Na4Al3Si3O12Cl (P-43n): theory against experiment

Lattice thermal conductivity at 300 K: calculated: DFT (r2SCAN) 4.5 W/(m K); Boltzmann equation in r2SCAN 4.64 W/(m K) | measured: 2.51 W/(m K) (thermal conductivity, sodalite, 298 K)
Formation energy: calculated: r2SCAN+rVV10 -2.94 eV/atom; DFT (r2SCAN) -2.919 eV/atom | measured: -13458 kJ/mol for Na8Al6Si6O24Cl2, or -3.0322 eV/atom (formation enthalpy, sodalite, 298.15 K)
Density: calculated: r2SCAN+rVV10 2.33 g/cm³; DFT (r2SCAN) 2.31 g/cm³ | measured: 2.28 g/cm³ (sodalite); 2.2 g/cm³ (sodalite); 2.24 g/cm³ (sodalite); 2.3 g/cm³ (sodalite, natural mineral)